Computed values

[RPBE ΔSCF on r2SCAN+rVV10 geometries] Ru(0001), with a quarter layer of O in hcp hollows (2×2), Cl atom (bonded to 3 Ru of the surface) of reacted SiH2Cl2 (split into ClHSi (on O and Ru), H (on Ru) and Cl (on Ru)), coverage 0.99 per nm² (remark: its lab check passed, but had no case like this; other products may be lower): core-level Cl 2p3/2 binding energy (from the Fermi level, calibrated to one measured line) = 198.61 eV
[HSE06 ΔSCF on r2SCAN+rVV10 geometries] a-Al₂O₃ functionalized with OH at 7.2 groups/nm², Cl atom (no bond to the surface; accepting 3 H bonds from O) of reacted SiMe3Cl (split into C3H9Si (on O) and Cl (with no bond to the surface)), at a coverage of 0.90/nm² (remark: its lab check passed, but had no case like this; one small patch, and a learned potential made the glass; the surface is metastable, as it has a lower form; other products may be lower): core-level Cl 2p3/2 binding energy (from the vacuum level of the adsorbate-free surface, calibrated to one measured line) = 203.11 eV
[PBEsol ΔSCF on r2SCAN+rVV10 geometries] bare Ir(111), Cl atom (bonded to 3 Ir of the surface) of the adsorbed product of the step AlCl3 → AlCl2* + Cl*, coverage 0.98 per nm² (remark: its lab check passed, but had no case like this; the product may have lower forms): core-level Cl 2p3/2 binding energy (from the Fermi level, calibrated to one measured line) = 198.89 eV
[r2SCAN ΔSCF on r2SCAN+rVV10 geometries] a-SiO₂ functionalized with OH at 4.1 groups/nm², Cl atom (in Cl2Zr; bonded to Zr; one of 2 alike) of the adsorbed product of the step O-H* + O-ZrCl3* → (O)2ZrCl2* + HCl (earlier: ZrCl4 binds at O-H and loses Cl as HCl), at a coverage of 0.69/nm² (remark: its lab check passed, but had no case like this; one small patch, and a learned potential made the glass; the surface is metastable, as it has a lower form; the product may have lower forms): core-level Cl 2p3/2 binding energy (from the vacuum level of the adsorbate-free surface, calibrated to one measured line) = 205.19 eV